We ran DFT-r2SCAN on Ti at the Mo/TiN coincidence phase boundary, (110) plane of Mo against the N-terminated (111) plane of TiN (area per solute 0.98 nm², supercell with 14:13 surface cells, rotation angle 0.8°, in-plane strains in TiN of 0.2% and -2.7%) (remark: this method missed its lab check; an idealized interface, with no sites tried inside the TiN; the fracture surfaces are metastable) and found that its Rice-Wang strengthening energy per solute atom (positive = strengthening, negative = embrittling), solute remaining on the Mo surface is 1.12 eV and its ΔW_sep (solute on the Mo fracture surface) is 0.18 J m⁻².
When interstitial nitrogen at the commensurate Ru(0001)/Al3Sc(111) interface (one impurity atom per 0.87 nm², near-coincidence match of 3:13 surface cells, in-plane rotation 16.1°, misfit accommodated by straining the ruthenium 2.7% and 2.7%) is calculated with RPBE (remark: the same calculation in r2SCAN missed its lab check; an idealized interface, with no sites tried inside the Ru; the conductor would break within itself first), the Rice-Wang strengthening energy per solute atom (positive = strengthening, negative = embrittling), solute remaining on the Ru surface is -0.29 eV.
We ran DFT-r2SCAN on Ti at the Σ5 (210)[001] symmetric tilt grain boundary in fcc Cu (one solute atom per 0.86 nm²) (remark: only its sign was checked against measurements) and found that its Rice-Wang embrittlement energy per solute atom, signed negative for embrittlers and positive for cohesion enhancers, solute at its lowest-energy site on either fracture surface is 0.08 eV and its change in work of separation per area, solute in the most favourable surface site on either side of the fracture is 0.01 J m⁻².
We ran DFT-r2SCAN on B substituting for Si at the Σ5 (210)[001] symmetric tilt grain boundary in fluorite NiSi2 (A = 1.30 nm² per solute) (remark: not checked against measurements; the fracture surfaces are metastable; the cut leaves faces that lie above the crystal's plain ones) and found that its Rice-Wang embrittlement energy per solute atom, signed negative for embrittlers and positive for cohesion enhancers, solute at its lowest-energy site on either fracture surface is 0.41 eV, its change in work of separation per area, solute in the most favourable surface site on either side of the fracture is 0.05 J m⁻² and its free-surface segregation energy ΔE_seg^FS in NiSi2, relative to the solute on a substitutional bulk site, for the most stable site on either fracture surface (negative = segregation favored) is -0.74 eV.
When O at the fcc Ir Σ9 (114)[1-10] symmetric tilt GB (A = 1.25 nm² per solute) is calculated with RPBE (remark: only its sign in r2SCAN was checked against measurements; the parted cell's thin grains changed as it relaxed), the Rice-Wang change in work of separation per solute atom, solute left in its as-cleaved position (negative if embrittling) is -1.50 eV.
We ran RPBE on Ag at the coincidence interface of Cu(111) with bcc Ta(110) (one solute atom per 0.78 nm², matched at 14:10 surface cells, rotated by 10.2°, Ta strained by 3.1% and -2.7%) (remark: the same calculation in r2SCAN missed its lab check; an idealized interface, with no sites tried inside the Ta; the conductor would break within itself first) and found that its Rice-Wang strengthening energy per solute atom (positive = strengthening, negative = embrittling), solute remaining on the Ta surface is -0.80 eV.
When Nb impurity at the bcc-Mo Σ13(510)[001] STGB (A = 0.76 nm² per solute) is calculated with RPBE (remark: only its sign in r2SCAN was checked against measurements), the Rice-Wang embrittlement energy per solute atom, signed negative for embrittlers and positive for cohesion enhancers, solute at its lowest-energy site on either fracture surface is 0.36 eV.
When F at the fcc Rh Σ9 (114)[1-10] symmetric tilt GB (A = 1.23 nm² per solute) is calculated with DFT-PBEsol (remark: only its sign in r2SCAN was checked against measurements; the fracture surfaces are metastable), the Rice-Wang embrittlement energy per solute atom, signed negative for embrittlers and positive for cohesion enhancers, solute at its lowest-energy site on either fracture surface is -3.70 eV.